Ge2STe (space group Pm) by r²SCAN+rVV10 => volumetric mass density 4.924 g cm⁻³, mean NN distance 2.518 Å, lattice parameter a 6.508 Å, lattice parameter b 3.881 Å, unit-cell parameter c 8.357 Å, angle β between the conventional lattice vectors a and c 103.1 deg
orthorhombic Ca4AgAuN2 (space group Amm2, No. 38), (1+1) SL by DFT-r2SCAN => volumetric mass density 5.121 g cm⁻³, mean NN distance 2.514 Å, lattice parameter a 4.912 Å, lattice parameter b 3.570 Å, unit-cell parameter c 18.24 Å, average distance d_avg from Ag to the 2 nearest atoms 2.829 Å
orthorhombic HgAsP (space group Pbcm, No. 57), (2+2) SL by DFT-PBEsol => volumetric mass density 7.694 g cm⁻³, mean NN distance 2.625 Å, lattice parameter a 6.886 Å, lattice parameter b 5.880 Å, average distance d_avg from P to the 3 nearest atoms 2.290 Å, average distance d_avg from As to the 3 nearest atoms 2.467 Å
tetragonal ordered Ta0.5Nb0.5Al3 (space group P4/nmm, No. 129), (2+2) SL by DFT-r2SCAN => volumetric mass density 5.761 g cm⁻³, mean NN distance 2.711 Å, lattice parameter a 3.835 Å, unit-cell parameter c 17.08 Å, average distance d_avg from Ta to the 12 nearest atoms 2.813 Å, average distance d_avg from Nb to the 12 nearest atoms 2.821 Å
orthorhombic LuScNi2Al4 (space group Amm2, No. 38), (1+1) SL by DFT-r2SCAN => volumetric mass density 5.679 g cm⁻³, mean NN distance 2.490 Å, lattice parameter a 6.716 Å, lattice parameter b 4.003 Å, unit-cell parameter c 9.684 Å, average distance d_avg from Sc to the 13 nearest atoms 3.014 Å
orthorhombic ordered Ta0.5Nb0.5VCr (space group Imm2, No. 44), (1+1) SL by DFT-r2SCAN => volumetric mass density 9.260 g cm⁻³, mean NN distance 2.603 Å, lattice parameter a 4.902 Å, lattice parameter b 5.027 Å, unit-cell parameter c 6.981 Å, average distance d_avg from Cr to the 6 nearest atoms 2.467 Å
orthorhombic Hf2Zr2FeCoNi2 (space group Amm2, No. 38), (2+2) SL by DFT-r2SCAN => volumetric mass density 10.01 g cm⁻³, mean NN distance 2.636 Å, lattice parameter a 16.48 Å, lattice parameter b 3.213 Å, unit-cell parameter c 9.673 Å, average distance d_avg from Co to the 9 nearest atoms 2.664 Å
monoclinic CoIrPt2Cu2 (space group Cm, No. 8), (2+2) SL by DFT-PBEsol => volumetric mass density 16.20 g cm⁻³, mean NN distance 2.559 Å, lattice parameter a 11.62 Å, lattice parameter b 2.665 Å, unit-cell parameter c 10.41 Å, angle β between the conventional lattice vectors a and c 102.2 deg